WCo3Si4 [R3, #146]
functional: SevenNet-l3i5 (machine-learned potential)
single-crystal elastic constant C44: 65.29 GPa